Simulation summary

amorphous In-Zn-O with In:Zn = 1:5, O atom (neighbours Zn at 1.97 Å (which has 4 O), Zn at 1.98 Å (4 O), Zn at 1.99 Å (4 O), In at 2.10 Å (5 O); 3.58 Å from the defect) at an O vacancy (charge +2; the missing O was bonded to 1 In and 2 Zn; nearest metals In at 2.1 Å, Zn at 2.3 Å, Zn at 2.4 Å, Zn at 3.1 Å and Zn at 3.1 Å) by HSE06 ΔSCF on r2SCAN geometries (remark: not checked against measurements; a learned potential made the glass; without the cell's charged background, about 0.2 eV higher per unit of positive charge) -> XPS chemical shift ΔEb of the O 1s level relative to its mean in the defect-free film 0.11 eV
amorphous In-Zn-O with In:Zn = 1:2, O atom (neighbours Zn at 1.94 Å (which has 5 O), In at 2.08 Å (6 O), In at 2.08 Å (5 O); 3.18 Å from the defect) at an O vacancy holding one H (charge -1; as H on metal; the missing O was bonded to 3 Zn; nearest metals Zn at 1.7 Å, Zn at 1.7 Å, Zn at 2.8 Å, Zn at 3.1 Å and In at 3.1 Å) by r2SCAN ΔSCF (remark: not checked against measurements; a learned potential made the glass; it may ionize in a larger cell; metals trap two of the electrons, and in HSE06 such forms are almost never as stable as charge +1; includes a lasting rearrangement of the glass; without the cell's charged background, about 0.2 eV higher per unit of positive charge) -> XPS chemical shift ΔEb of the O 1s level relative to its mean in the defect-free film -0.59 eV
aminated monoclinic HfO2(001), with 3.8 bridging NH2 and 3.8 bridging OH per nm², O atom (in CO2; bonded to C, and to 2 Hf of the surface) of reacted CO2 (turned into CH2NO2 (with NH2 from the slab, on Hf)), coverage 0.95 per nm² by HSE06 ΔSCF on r2SCAN+rVV10 geometries (remark: not checked against measurements; the surface is metastable, as it has a lower form; other products may be lower) -> O 1s core-electron binding energy shift (ΔCEBE) relative to O bound to C in an isolated CO2 molecule -4.57 eV
amorphous In-Ga-Zn oxide (In:Ga:Zn = 5:1:6), O atom (neighbours Zn at 1.87 Å (which has 4 O), In at 2.04 Å (5 O), In at 2.16 Å (6 O); 2.88 Å from the defect) at an O vacancy holding one H (charge -1; as H on metal; the missing O was bonded to 3 In and 1 Ga; nearest metals In at 2.2 Å, In at 2.6 Å, Ga at 2.7 Å, In at 2.8 Å and In at 3.3 Å) by HSE06 ΔSCF on r2SCAN geometries (remark: not checked against measurements; a learned potential made the glass; it may ionize in a larger cell; metals trap two of the electrons, and in HSE06 such forms are almost never as stable as charge +1; without the cell's charged background, about 0.2 eV higher per unit of positive charge) -> XPS chemical shift ΔEb of the O 1s level relative to its mean in the defect-free film -1.14 eV
(0001) face of hexagonal-phase La2O3 after hydroxylation, with OH at an areal density of 10.0 nm⁻², O atom (in AlClHO; bonded to H and Al; accepting an H bond from O) of the adsorbed product of the step O-AlCl2* + H2O → O-AlCl(OH)* + HCl (earlier: AlCl3 monomer binds at O-H and loses Cl as HCl), coverage 0.83 × 10¹⁴ cm⁻² by PBEsol ΔSCF on r2SCAN+rVV10 geometries (remark: not checked against measurements; one of several forms of this termination; the surface is metastable, as it has a lower form; the product may have lower forms; a little less sure, as it converged slowly) -> O 1s core-level shift with respect to O bound to 2 H atoms in gaseous H2O -4.27 eV
amorphous mixed oxide of indium, gallium and zinc in the atomic proportions 2:1:2, O atom (neighbours Zn at 1.96 Å (which has 4 O), Zn at 2.09 Å (4 O), In at 2.18 Å (5 O), In at 2.20 Å (5 O)), melt-quench model no. 5, without defects by r2SCAN ΔSCF (remark: not checked against measurements; a learned potential made the glass) -> XPS chemical shift ΔEb of the O 1s level relative to its mean in the defect-free film -0.20 eV
rutile titanium dioxide, rhodium atom occupying a titanium lattice site (Rh_{Ti}), charge -1, atom: O with 2 Ti at 1.92 Å and 1 Rh at 2.00 Å, 2.0 Å from the defect by HSE06 ΔSCF on r2SCAN geometries (remark: such values missed their lab check) -> O 1s core-level shift relative to the perfect crystal 0.12 eV
hydroxylated β-Ga2O3(010) at a terminal OH coverage of 5.8 nm⁻² and a bridging OH coverage of 5.8 nm⁻², O atom (in C4H13N2OSn; bonded to H and Sn, and to Ga of the surface) of the adsorbed product of the step O-Sn(NMe2)3* + H2O → O-Sn(NMe2)2(OH)* + HNMe2 (earlier: Sn(NMe2)4 binds at O-H and loses NMe2 as HNMe2), coverage 0.73 × 10¹⁴ cm⁻² by PBEsol ΔSCF on r2SCAN+rVV10 geometries (remark: not checked against measurements; the product may have lower forms) -> O 1s core-level shift with respect to O bound to 2 H atoms in gaseous H2O -3.24 eV
amorphous In-Zn-O with In:Zn = 5:1, O atom (neighbours In at 2.09 Å (which has 5 O), In at 2.10 Å (5 O), In at 2.27 Å (6 O), In at 2.34 Å (5 O); 2.43 Å from the defect) at an O vacancy holding one H (charge -1; as H on metal; the missing O was bonded to 4 In; nearest metals In at 2.0 Å, In at 2.2 Å, In at 2.3 Å, In at 2.4 Å and Zn at 3.3 Å) by HSE06 ΔSCF on r2SCAN geometries (remark: not checked against measurements; a learned potential made the glass; it may ionize in a larger cell; metals trap two of the electrons, and in HSE06 such forms are almost never as stable as charge +1; without the cell's charged background, about 0.2 eV higher per unit of positive charge) -> XPS chemical shift ΔEb of the O 1s level relative to its mean in the defect-free film 0.01 eV
OH-terminated amorphous SiO2 (4.1 OH nm⁻²), O atom (in ClOP; bonded to P; accepting 2 H bonds from O) of the adsorbed product of the step O-H* + O-POCl2* → (O)2POCl* + HCl (earlier: POCl3 binds at O-H and loses Cl as HCl), coverage 0.69 × 10¹⁴ cm⁻² by HSE06 ΔSCF on r2SCAN+rVV10 geometries (remark: not checked against measurements; one small patch, and a learned potential made the glass; the surface is metastable, as it has a lower form; the product may have lower forms) -> O 1s core-electron binding energy shift (ΔCEBE) relative to O bound to P in an isolated POCl3 molecule -0.19 eV
non-crystalline SiO2 layer over a non-crystalline InGaZnO4 underlayer, O atom (bonded to 1 H at 0.97 Å, 1 Si at 1.67 Å and 1 Zn at 2.05 Å; bonded to the added H; at the interface) at interstitial H (charge +1; 0.6 Å into the amorphous SiO2 from the interface) in a stack by PBEsol ΔSCF on HSE06 geometries (remark: atoms' shifts narrowly missed their lab check; one small model of the interface) -> core-level shift (CLS) of O 1s from its mean binding energy inside the pristine (defect-free) amorphous InGaZnO4 3.36 eV, initial-state O 1s CLS vs. the mean line of the defect-free a-InGaZnO4 interior 1.65 eV, O 1s binding energy shift arising from final-state effects, relative to the average line inside the amorphous InGaZnO4 in the absence of the defect 1.71 eV
SiO2 on a 4H-SiC(1-100) substrate, O atom (bonded to 1 C at 1.45 Å and 1 Si at 1.63 Å with an angle of 118°; 2.6 Å from the defect's centre; 1.0 Å into the amorphous SiO2 from the interface) at a Si dangling bond (backed by three C) (charge -1; 0.2 Å into the 4H-SiC from the interface) in a stack by PBEsol ΔSCF on HSE06 geometries (remark: atoms' shifts narrowly missed their lab check; one small model of the interface) -> core-level shift (CLS) of O 1s from its mean binding energy inside the pristine (defect-free) amorphous SiO2 -1.56 eV, initial-state O 1s CLS vs. the mean line of the defect-free a-SiO2 interior -0.46 eV, O 1s binding energy shift arising from final-state effects, relative to the average line inside the amorphous SiO2 in the absence of the defect -1.10 eV